Computed values

According to PBEsol, a (101̄0)-oriented surface of W₂Co₃Ni₃ (#155) (7.7 Å film) has a density of states within about 0.2 eV of the Fermi level of 1.022 states/eV per atom, a spin polarisation near the Fermi level of -9.75 % and a largest spin moment on one atom of 1.116 μB.
At the BLYP level, HfCuZn (#189) shows a density of states within about 0.2 eV of the Fermi level of 0.653 states/eV per atom.
At the HSE06 level, a (100)-oriented surface of SrPd₄In₆ (#121) (10.5 Å film) shows a density of states within about 0.2 eV of the Fermi level of 0.476 states/eV per atom.
At the MS-B86bl level, Sc₂AsTe (#166) shows a density of states within about 0.2 eV of the Fermi level of 0.440 states/eV per atom and a mean Fermi velocity of 4.944 10⁵ m/s.
At the BEEF-vdW level, a (101̄0)-oriented surface of Hf₂Pd₃In (#164) (12.0 Å film) shows a density of states within about 0.2 eV of the Fermi level of 0.702 states/eV per atom.
At the PBEsol level, a (101)-oriented surface of Ir₂AuSi₂ (#139) (3.5 Å film) (remark: doubtful) shows a density of states within about 0.2 eV of the Fermi level of 0.324 states/eV per atom.
At the r2SCAN+rVV10 level, a (100)-oriented surface of V₁₀Mn (#12) (13.7 Å film) shows a density of states within about 0.2 eV of the Fermi level of 1.294 states/eV per atom.
At the WC level, a thin (110)-oriented layer of SrTl (about 8 Å thick, with Li for the outermost Sr) shows a density of states within about 0.2 eV of the Fermi level of 0.737 states/eV per atom.
At the HSE06 level, a (110)-oriented surface of LaZnAl (#12) (15.8 Å film) shows a density of states within about 0.2 eV of the Fermi level of 0.416 states/eV per atom.
According to HSE06, a (112̄0)-oriented surface of CaY₃ (#187) (3.6 Å film) (remark: doubtful: the cells may differ in a second way, such as a distortion that only some of them made, so their differences needn't come from the stated change) has a density of states within about 0.2 eV of the Fermi level of 1.602 states/eV per atom.
According to r2SCAN+SOC, Zr₄TiIn₅ (#123) has a density of states within about 0.2 eV of the Fermi level of 0.627 states/eV per atom.
At the HSE06 level, a thin (010)-oriented layer of Ca₆Pt₅Ag (about 7 Å thick ({110} on the underlying cubic axes)) (remark: doubtful) shows a density of states within about 0.2 eV of the Fermi level of 0.218 states/eV per atom.